| Compound | Symmetry | System | Functional | Remark | Result |
|---|---|---|---|---|---|
| Ga vacancy near the interface of Al2O3 on GaN(0001) | - | 3.4-Å depth in GaN relative to interface 1, (0001) (Ga-polar) GaN face adjoining Al2O3, bonded to 4 N atoms | HISS | one site in one model; not converged with the cell's size; the same calculation in HSE06 missed its lab check | effective U for charge state -2 -0.22 eV |
| gaseous As(SH)⁻ | - | anion of: (sulfanyl)arsenic | ωB97M-V//ωB97X-D3(BJ) | - | GS spin multiplicity 2 |
| bare W(110) slab | - | MoOCl4 adsorbed on a full inhibitor layer of butanethiol (bound by BuSH → C4H9* + S* + ½ H2; 2.7 per nm²), 10 Pa gas pressure, 1.48 nm² cell | transition-state theory on r2SCAN+rVV10 | not checked against measurements; the inhibitors move aside, over an unknown barrier; with estimated vibrations | base-10 logarithm of the equilibrium fractional coverage of the intact adsorbate at 400 °C, without reactions 0.0 |
| gas-phase dissociative ionization e⁻ + InMe2(OSiH3) → InMe(OSiH3) + CH3⁺ + 2 e⁻ | - | - | CCSD(T)//ωB97X-D3(BJ) | not checked against measurements | reaction threshold energy from thermochemistry at 0 K 12.46 eV |
| SiC | P6_3mc | double Shockley stacking fault (6,2) on (0001), 4H crystal, layers counted towards the silicon face in Zhdanov notation, mobile holes at 10×10²⁰ h⁺/cm³ | HSE06 on r2SCAN geometries | not checked against measurements | planar fault energy 16.8 mJ/m² |
| (101) surface of α-cristobalite SiO2 with a single-silanol density of 4.9 nm⁻² | - | surface O atom (bonded to Si, and to Ta of the adsorbate; 0.3 Å below the adsorbate-free surface's top heavy atom) beside the adsorbed product of the step O-TaCl4* + AlMe3 → O-TaMeCl3* + AlMe2Cl (earlier: TaCl5 binds at O-H and loses Cl as HCl), surface coverage 0.61 nm⁻² | r2SCAN ΔSCF on r2SCAN+rVV10 geometries | its lab check passed, but had no case like this; the product may have lower forms | O 1s binding energy (referenced to the vacuum level of the adsorbate-free surface, calibrated to one measured line) 537.76 eV; O 1s relative binding energy (substrate line set to zero) -0.21 eV; O 1s core-level shift excluding final-state screening, relative to the same line of the substrate 0.74 eV; core-hole screening contribution to the O 1s BE shift relative to the substrate signal -0.95 eV |
| a 5-atom Mo cluster on bare C54-TiSi2(001) | - | lowest form found, unreacted with the surface | RPBE | the same calculation in r2SCAN+rVV10 missed its lab check; rests on an intact structure that is metastable against reacting with the surface; the thin slab distorts; the surface is metastable, as it has a lower form | Eb/n relative to isolated adatoms (positive = attractive) 0.79 eV; E_(N−1) + E1 − EN (adsorbed clusters and isolated adatom) 0.81 eV; per-atom energy with the bulk metal as zero 1.06 eV; Eb = (E_slab + n E_atom − E_cluster/slab)/n 4.60 eV; ΔE of fission into supported clusters of size 3 and 2 1.64 eV |
| MoAl12 | Im-3 | crystal structure from r2SCAN | r2SCAN + SOC | - | areal ballistic conductance for transport normal to the (001) plane 0.333 ×10¹⁵ S/m²; areal ballistic conductance for transport normal to the (110) plane 0.347 ×10¹⁵ S/m²; areal ballistic conductance for transport normal to the (111) plane 0.343 ×10¹⁵ S/m² |
| amorphous In-Ga-Zn oxide (In:Ga:Zn = 4:2:3) | - | O atom (bonded to 2 In, 1 Ga and 1 Zn; to 1 In, 1 Ga and 1 Zn without the defect; 3.12 Å from the defect) at interstitial H (charge +1; as a hydroxyl; nearest metals Ga at 2.4 Å, Zn at 2.5 Å, In at 2.5 Å, Zn at 2.7 Å and In at 2.7 Å) | DFT-r2SCAN | not checked against measurements; a learned potential made the glass; without the cell's charged background, about 0.2 eV higher per unit of positive charge; with the core hole its sign may differ | O 1s BE shift (initial state only) vs. mean O BE of the defect-free film 0.41 eV; initial-state ΔBE(O 1s) vs. the same atom without the defect 0.19 eV |
| OH-covered Cu2O(100) (5.6 bridging OH per nm²), a model for native Cu oxide | - | reaction HfI4 → HfI3* + I* (with one of the surface's OH pulled off it and onto the Hf in the product's settled form), 10 Pa gas pressure, 1.43 nm² cell | transition-state theory on rev-vdW-DF2//r2SCAN+rVV10 | this method missed its lab check on sticking probabilities; a lower path may exist; includes a rearrangement of the surface; the saddle covers only part of the step | log10 of the net rate per site in s⁻¹ at 150 °C, for this reaction in the absence of competing ones 4.0; log10 of the net rate per site in s⁻¹ at 250 °C, for this reaction in the absence of competing ones 3.9; log10 of the net rate per site in s⁻¹ at 350 °C, for this reaction in the absence of competing ones 3.8; log10 of the net rate per site in s⁻¹ at 450 °C, for this reaction in the absence of competing ones 1.9 |
| amorphous phase of In-Ga-Zn-O with 4:1:1 cation stoichiometry | - | O atom (bonded to 3 In; 2.25 Å from the defect) at interstitial H (charge -1; as H on metal; nearest metals Zn at 1.6 Å, In at 1.8 Å, In at 3.0 Å, Ga at 3.2 Å and In at 3.2 Å) | LAK on r2SCAN geometries | such values missed their lab check; a learned potential made the glass; usually not the lowest form at this charge | ¹⁷O quadrupolar coupling constant C_Q 3.19 MHz |
| single Al atom on S-deficient freestanding monolayer 1T-SnS2, with a closest pair of S atoms removed from the top and bottom surfaces | - | - | RPBE on r2SCAN+rVV10 geometries | the same calculation in r2SCAN+rVV10 missed its lab check | binding energy at the global-minimum site with respect to the free atom, positive if bound 3.14 eV; saddle-point energy for permeation relative to the free atom -1.41 eV; energy of the most strongly bound site measured from the adatom state on the pristine sheet 0.05 eV; energy of the penetration transition state referenced to the adatom on the pristine sheet 1.78 eV |
| zinc-blende GaSb | F-43m | migration of the H interstitial, path: the lowest for long-range travel, charge +1 | DFT-PBEsol | a rival form or path lies close; not checked against measurements | volume of migration, defined as +∂Em/∂p -6.3 Å^3; dE_m/dε for in-plane biaxial strain, (001) plane (ε > 0 in tension, min. over orientations) -4 meV/%; maximum ∂Em/∂ε_biax over orientations, (001) plane, tensile strain positive 32 meV/%; min. dE_m/dε over orientations (uniaxial stress ∥ [110], tensile ε > 0) -8 meV/%; upper limit over orientations of the slope of hopping barrier versus tensile strain, uniaxial loading along [110] 15 meV/% |
| Hf-for-Al substitution at the (10-10) 180° domain wall of wurtzite-structure AlN | - | zigzag-type IDB*, defect charge state +1, defect coverage of one per 93 Å² of wall, planar wall displacement | r2SCAN on r2SCAN+rVV10 geometries | not checked against measurements | domain-wall propagation barrier in the absence of the defect, at equal wall area 3.110 eV |
| O vacancy decorated with 2 H near the interface of amorphous SiO2 on amorphous InGaZnO4 (model no. 2) | - | 0.4 Å from interface 1 on the amorphous SiO2 side | DFT-r2SCAN | one site in one model; the passivant doesn't stay bonded at the defect; its depth differs with its charge; this method missed its lab check | oxygen-hydrogen bond length, charge state +4 0.971 angstrom; harmonic O-H bond-stretching frequency, q = +4 3678 cm^-1; O-H stretching-mode wavenumber including anharmonicity, charge state +4 3501 cm^-1; harmonic ν̃(O–D) for defect charge +4 2678 cm^-1; anharmonic O-D stretching frequency, charge state +4 2583 cm^-1 |
| wurtzite ZnO | P6_3mc | Ta replacing Zn, +3 charge state, 1 × 10²⁰ defects per cm³, excluding scattering by free carriers, isotropic average | r2SCAN + T-matrix and Boltzmann transport | this method missed its lab check on dopants that give free carriers; the defect's scattering is probably a little low | LTC at 300 K with a 20 nm boundary MFP 7.38 W/m·K; LTC at 300 K with a 100 nm boundary MFP 11.3 W/m·K; LTC at 300 K with a 1000 nm boundary MFP 15.2 W/m·K |